Calculated properties

Q: What does r²SCAN+rVV10 give for ZnS2O6·6H2O (space group #2)?
A: The field gradient Vzz (Zn) is -1.01 ×10²¹ V/m², the field gradient's asymmetry (Zn) is 0.43, the quadrupole coupling size (Zn) is 2.97 MHz, the highest NQR line (Zn) is 0.861 MHz, the field gradient Vzz (S) is -0.64 ×10²¹ V/m² and the field gradient's asymmetry (S) is 0.34.

Q: What does r²SCAN+U give for MnInTeO6 (space group Pc)?
A: The field gradient Vzz (Mn) is 7.24 ×10²¹ V/m², the field gradient's asymmetry (Mn) is 0.22, the quadrupole coupling size (Mn) is 57.8 MHz, the highest NQR line (Mn) is 17.2 MHz, the field gradient Vzz (In) is 6.28 ×10²¹ V/m² and the field gradient's asymmetry (In) is 0.60.